Calculated properties

compound  system  functional  remark  result
amorphous In-Ga oxide (In:Ga = 3:1)  In atom (bonded to 6 O; 3.98 Å from the defect) at an O vacancy (charge 0; the missing O was bonded to 3 In and 1 Ga; nearest metals Ga at 1.5 Å, In at 1.8 Å, In at 2.4 Å, In at 3.3 Å and Ga at 3.3 Å)  HSE06 on r²SCAN geometries  such values missed their lab check, which had only other elements; a learned potential made the glass  quadrupole coupling C_Q of ¹¹⁵In -136 MHz
a-InGaZnO4 cooled at a rate of 270 × 10¹² K/s  O atom (bonded to 2 In and 2 Zn at 1.96 to 2.20 Å), non-defective cell, melt-quench realization 6  LAK on r²SCAN geometries  such values missed their lab check; a learned potential made the glass  quadrupole coupling C_Q of ¹⁷O 3.22 MHz
pristine (110) facet of Mo  ordered monolayer of the alcohol C12H26O (R-OH → RO* + ½ H2, R = dodecyl), surface density 4.09 molecules per nm², 2 in each cell  r²SCAN+rVV10 on rev-vdW-DF2 geometries  not checked against measurements  reaction energy per molecule (from the uncoated surface and the gas, negative if favourable) -2.74 eV; work function of the uncoated surface 4.77 eV
the reaction TiBr4* → TiBr3* + Br* on Si-terminated C54-TiSi2(111)  -  harmonic transition-state theory on RPBE//rev-vdW-DF2  -  log10 of the backward rate constant in s⁻¹ (300 °C, per site at unit coverages) 8.3; log10 of the reaction probability per collision from the gas (300 °C) -10.9